Simulation summary

Formula, Space group, Functional, Result
orthorhombic RbCdHfF7, Cmcm, r2SCAN, 4p orbital population per Rb atom (occupied states) 6.0; centroid of the occupied Rb 4p PDOS (E_VBM = 0) -6.99 eV; 4d orbital population per Cd atom (occupied states) 10; centroid of the occupied Cd 4d PDOS (E_VBM = 0) -4.54 eV; 5d orbital population per Hf atom (occupied states) 1.4; centroid of the occupied Hf 5d PDOS (E_VBM = 0) -2.92 eV
cubic ScMgZnGa, F-43m, r2SCAN, absorption cross section per unit volume of a small sphere in water from 400 to 700 nm 12 μm²/μm³; absorption cross section per unit volume of a small sphere in water from 700 to 1350 nm 6.5 μm²/μm³